Computed values

Formula	Space group	System	Functional	Remark	Result
Y4AgZn	P4/mmm	(101) surface, film thickness 10.2 Å	GGA-PBEsol	-	E_vac − EF 2.97 eV
Cs2VF4	I4/mmm	O substituting for F (next to 1 V), 1 in 20	r²SCAN+rVV10	not the ground state; doubtful: the run may have ended in a false, metastable or unconverged electronic or spin state	computed max. energy gap near EF 1.510 eV; computed electronic gap between occupied and empty levels 0.000 eV